barium hafnium sulfide (BaHfS3) [Cmcm, orthorhombic]
functional: GGA-PBEsol
electron band mass: 0.42 m₀

Li2Ba2ZrS5 [C2/m], (010) surface, 6.0 Å film
functional: PET-OMat-S (machine-learned potential)
surface energy per unit area: 0.65 J m⁻²

cesium rubidium cadmium antimonide (CsRbCd2Sb2) [P-3m1, trigonal], Bi atom occupying a Sb lattice site, 1 in 8
functional: DD-r2SCANH
calculated largest gap near EF: 0.574 eV
calculated HOMO-LUMO energy gap ΔEHL: 0.574 eV

Sc-Pd-Zn compound Sc2PdZn5 [P21/m, monoclinic], neutral missing Pd atom, 32-atom cell
functional: GGA-PBEsol
density of states within about 0.4 eV of the Fermi energy: 0.468 states/eV per atom

Ge2PtS2Te2, sheet
functional: r²SCAN
CBM depth below vacuum: 4.95 eV

potassium thallium selenide (KTlSe3) [Cmc21, orthorhombic], (1 1 0) surface plane, 6.0 Å film
functional: HISS+SOC
CBM depth below vacuum: 2.48 eV

breathing pyrochlore CuGaCr4S8, neutral Cu-on-S antisite (next to 3 Cr and 1 Cu), 28-atom cell
functional: r²SCAN
remark: not the ground state; doubtful: the moment doesn't fit the electron count, so bands are partly filled on this k-mesh
total spin magnetic moment of the cell: 24.25 Bohr magnetons
largest atomic spin magnetic moment: 2.988 Bohr magnetons

copper tin antimonide (CuSnSb) [P3m1, trigonal]
functional: rVV10
average volume per atom: 24.8 Å³ per atom

In7GaP7As [Pm], neutral In vacancy (site 6 of 7), 32-atom cell, from the pure elements
functional: MS-PBEl
remark: doubtful: it includes the strain energy of another functional's geometry
defect formation energy: 4.19 eV

Sr2Au2Al [Fdd2], (100) surface, 10.8 Å film
functional: MS1
E_vac − EF: 2.85 eV

Ta-Zn compound TaZn2 [P63/mmc, hexagonal], In atom occupying a Zn lattice site (6-fold site), 1 in 24
functional: GGA-PBEsol
substitution energy: 0.57 eV

CrPdPt2 [P4/mmm]
functional: PBEsol+DMFT
calculated VBM–CBM gap: 0.00 eV

Nb-Ir compound Nb8Ir [Fmmm, orthorhombic], (0 0 1) surface plane, 13.7 Å film
functional: r2SCAN+SOC
density of states within about 0.2 eV of the Fermi energy: 0.903 states/eV per atom

chromium indium sulfide (CrIn2S4) [Imma, orthorhombic]
functional: HSE
remark: doubtful: it includes the strain energy of another functional's geometry
E_f: -0.72 eV per atom

Ti6CBi2 [I4/mmm], (101) surface, 9.7 Å film
functional: SOGGA
density of states within about 0.2 eV of the Fermi energy: 1.227 states/eV per atom

Ni-Ag-Cu compound NiAgCu2 [R-3m, rhombohedral], (11-20) surface plane, 6.6 Å film
functional: GGA-PBEsol
E_vac − EF: 4.47 eV